At the PBE level, hexagonal diamond Sn in No. 194 (remark: doubtful) shows a density of states within about 0.2 eV of the Fermi level of 0.053 states/eV per atom.
According to WC, LiPd2Sn in Fm-3m has a density of states within about 0.2 eV of the Fermi level of 0.397 states/eV per atom and a mean Fermi velocity of 8.656 10⁵ m/s.
At the PBE level, BaAlSi in No. 187 shows a density of states within about 0.2 eV of the Fermi level of 0.545 states/eV per atom and a mean Fermi velocity of 4.423 10⁵ m/s.
At the PBEsol level, CsCl-type RuSi in Pm-3m (+1.5% uniaxial strain along [110]) (remark: doubtful) shows a density of states within about 0.2 eV of the Fermi level of 0.121 states/eV per atom.